DFT results

GaAlTe2 [P-6m2]
functional: HSE
least vertical distance from the electrons' band to the next, near its edge, in HSE06, up to 5 eV: 0.23 eV

Y2Ge2O7 [P43212], temperature: 300
functional: HSE
lattice thermal conductivity along c at 300 K by the Boltzmann equation in HSE06: 5.01 W/(m K)

OsSbTe [P21/c]
functional: Boltzmann equation in r2SCAN
share of the lattice thermal conductivity that is tunnelling between modes at 300 K by the Boltzmann equation in r2SCAN: 0.39 %
ratio of the best direction's lattice thermal conductivity to the worst's at 300 K by the Boltzmann equation in r2SCAN: 1.05
lattice thermal conductivity in its worst direction at 300 K by the Boltzmann equation in r2SCAN: 20.36 W/(m K)
mean width of the phonons, as a share of their frequency, in r2SCAN at 300 K: 0.2 %
mean lattice thermal conductivity in r2SCAN at 300 K: 20.68 W/(m K)

ZnBa2S3 [Pnma]
functional: r²SCAN
Young's modulus: 67 GPa

Mo7B3 [P63mc]
functional: r²SCAN
density: 9.27 g/cm³
energy above competing phases: 74 meV/atom
cohesive energy: 6.04 eV/atom
states at Fermi level: 0.61 per eV per atom

SnNa4O3 [Cc]
functional: HSE
lattice thermal conductivity along a at 300 K by the Boltzmann equation in HSE06: 1.58 W/(m K)
lattice thermal conductivity along b at 300 K by the Boltzmann equation in HSE06: 1.12 W/(m K)
lattice thermal conductivity along c at 300 K by the Boltzmann equation in HSE06: 1.46 W/(m K)
free path beyond which half of the heat is carried at 300 K by the Boltzmann equation in HSE06: 12.7 nm
mean lattice thermal conductivity with one isotope of each element at 300 K by the Boltzmann equation in HSE06: 1.43 W/(m K)
share of the heat-carrying phonons' scattering that is by four-phonon collisions at 300 K by the Boltzmann equation in HSE06: 14.0 %

CaHo2ZrN4 [Fmm2]
functional: r2SCAN, for one domain at 0 K
size of the longitudinal piezoelectric coefficient d along c: 9.1 pC/N

SnCoHf [P-62m]
functional: r²SCAN
largest atomic moment: 1.24 μB
magnetisation: 0.00 T
size of the spin polarisation at Fermi level: 0.00 %
lead of parallel spins over the best other order: -73 meV per magnetic atom

stannite Cu2CdGeSe4 [I-42m]
functional: r2SCAN+rVV10
net moment: 0.00 μB per atom

Ag2GeS3 [Cmc21]
functional: AMSET without the carriers' screening of phonons (r2SCAN's bands fitted to HSE06's, with spin-orbit coupling)
share of polar phonons in the pure crystal's scattering of electrons at 600 K: 92 %
ratio of the best axis's peak power factor with electrons at 600 K by AMSET to the worst axis's at that doping: 1.7
peak power factor with electrons at 600 K by AMSET along the best axis: 5.6 μW/(cm K²)
conductivity with 10¹⁹ electrons per cm³ at 600 K by AMSET: 100 S/cm
mobility with 10¹⁹ electrons per cm³ at 600 K by AMSET: 63 cm²/(V s)

Nb4SiC3 MAX phase(10-12) slab
functional: r²SCAN
surface energy: 2.17 J/m²

GeSiSe3 [C2/m]
functional: HSE
calculated least direct gap: 1.57 eV

HfSi2O6 [C2/c], wavelength: 248, thickness: 2000, diameter: 80, bias: 5, gap: HSE06, bands: semilocal, hole mobility: 29
functional: a photodiode's simulation (drift-diffusion from r2SCAN and HSE06, with an input set by hand)
remark: with an input set by hand
quantum efficiency at 248 nm: 0.00 %
bandwidth-efficiency product: 0.00 GHz

Ti5BSb3 [P63/mcm]
functional: G₀W₀@r2SCAN
lifetime of electrons at 2 eV by G0W0: 4.6 fs
inelastic mean free path of electrons at 2 eV by G0W0: 0.7 nm
inelastic mean free path of electrons at 5 eV by G0W0: 0.3 nm
lifetime of holes at 2 eV by G0W0: 6.6 fs
inelastic mean free path of holes at 2 eV by G0W0: 1.8 nm

V3C(131) slab [Cmcm]
functional: r²SCAN
work function: 3.84 eV

Cu2AlBSe4 [I-4], temperature: 300
functional: HSE
lattice thermal conductivity along c at 300 K by the Boltzmann equation in HSE06: 4.78 W/(m K)